Calculated properties

1. Ga2Al3BN6 (space group No. 146), iron atom occupying a gallium lattice site (site 2 of 2), site fraction 1/8: PBEsol substitution energy 2.17 eV
2. Ba2GaAl4Si3 (space group No. 115), neutral gallium antisite on the silicon site (4-fold site), 40-site supercell: LDA (remark: doubtful) density of states within about 0.4 eV of the Fermi level 0.336 states/eV per atom
3. TaFeTe2 (space group No. 156): optB86b-vdW density of states within about 0.2 eV of the Fermi level 0.545 states/eV per atom, mean Fermi velocity 1.834 10⁵ m/s, spin polarisation near the Fermi level -46.93 %, largest spin moment on one atom 0.816 μB
4. ZrS2I2 (space group No. 2), two-dimensional (2D) nanosheet, 3-layer-thick film: r2SCAN+D3(BJ)-ATM ionization energy 6.18 eV
5. MgZn4CdHg4Se4Te6 (space group No. 1): PBEsol formation energy -0.37 eV per atom
6. Y5P4S (space group No. 87), (100) surface plane, film 8.8 angstroms in thickness: HISS work function 3.23 eV
7. Be2SeTe (space group P-4m2), neutral Se vacancy, 32-atom cell: r2SCAN mean outward shift of the defect site's first shell of neighbours -0.045 Å, largest shift of a host atom 0.077 Å
8. VMo2TaS8 (space group P-6m2), neutral S vacancy (site 1 of 4), 36-atom cell: HSE06+D3(BJ) density of states within about 0.4 eV of the Fermi level 0.128 states/eV per atom, spin polarisation near the Fermi level -25.04 %, net spin moment of the cell 5.661 μB, largest spin moment on one atom 1.174 μB
9. Cr2GaC MAX phase (space group P63/mmc): rMS-RPBEl density of states within about 0.4 eV of the Fermi level 0.810 states/eV per atom
10. Sn2F3Cl (space group No. 198), neutral vacant chlorine site, 24-site supercell: LDA (remark: doubtful: the moment doesn't fit the electron count, so bands are partly filled on this k-mesh) net spin moment of the cell 0.801 μB, largest spin moment on one atom 0.071 μB
11. BaSr2Pd (space group Cmcm), (001) surface, 15.5 Å film: PBEsol surface energy 0.39 J/m²
12. W3Se4STe (space group No. 8): vdW-DF (remark: doubtful: it includes the strain energy of another functional's geometry) formation energy -0.35 eV per atom
13. Y4MnGe8 (space group Pmm2), neutral Y vacancy (site 3 of 4), 26-atom cell: PBEsol+DMFT largest lasting moment of a d shell in the paramagnet 1.834 μB, largest instantaneous moment of a d shell 2.526 μB
14. MnAu2Ag6 (space group No. 12), (001) surface plane, film 6.0 angstroms in thickness: EV93 largest spin moment on one atom 4.032 μB
15. CsCrSe2 (space group R-3m), (11-20) surface, 7.7 Å film: PBEsol magnetic moment 0.75 μB per atom
16. PdNiGe (space group No. 129), neutral interstitial nitrogen atom, 24-site supercell: r2SCAN density of states within about 0.4 eV of the Fermi level 0.407 states/eV per atom
17. V3Ru2Ga2 (space group R-3m), (10-11) surface, 7.2 Å film: r2SCAN mean distance to the nearest neighbour 2.482 Å, distance between the film's outermost nuclei 6.480 Å, shortest distance between two atoms 2.422 Å
18. Hf6CuTe2 (space group P-62m), (10-10) surface, 19.5 Å film: PBEsol work function 3.79 eV
19. Zr6MnIn2 (space group No. 189), neutral zirconium interstitial, 27-site supercell: r2SCAN density of states within about 0.4 eV of the Fermi level 0.936 states/eV per atom
20. Zn6Te5S (space group No. 157): PET-OMAD-S (machine-learned potential) transverse speed of sound in a polycrystal 2.075 km/s, elastic Debye temperature 231.9 K
21. NbW2Mo3 (space group No. 65), (010) surface plane, film 9.5 angstroms in thickness: r2SCAN+D3(BJ)-ATM density of states within about 0.2 eV of the Fermi level 1.392 states/eV per atom
22. SrCuP (space group P-6m2), (11-20) surface, 10.1 Å film: PBEsol ionization energy 3.21 eV
23. MAX-phase V2GaC, lead atom occupying a gallium lattice site, site fraction 1/8: PBEsol density of states within about 0.4 eV of the Fermi level 0.601 states/eV per atom
24. SrMgAu2Ga2 (space group No. 164), (10-10) surface plane, film 11.6 angstroms in thickness: PBEsol work function 4.37 eV
25. Ti3InS6 (space group No. 164), neutral vacant titanium site (site 2 of 2), 30-site supercell: vdW-DF-C09 density of states within about 0.4 eV of the Fermi level 0.284 states/eV per atom
26. Zr2Se (space group No. 63): r2SCAN theoretical band gap 0.00 eV
27. NiCo (space group No. 10): EAM (force field) volume 11.0 Å³ per atom
28. Zr2NbRh (space group No. 123), palladium atom occupying a rhodium lattice site, site fraction 1/8: HSE06 density of states within about 0.4 eV of the Fermi level 0.754 states/eV per atom
29. HgZn3S4 (space group No. 156), (11-20) surface plane, film 3.9 angstroms in thickness: r2SCAN+rVV10 theoretical smallest direct gap 2.703 eV
30. In2Ga2Se5Te (space group Cm), sheet, 1 layer: HSE06+D3(BJ) (remark: doubtful) ionization energy 6.16 eV
31. HfCo4Ge6 (space group No. 121): PBEsol volume 14.5 Å³ per atom
32. Hf3V2W4 (space group Immm): r2SCAN theoretical band gap 0.00 eV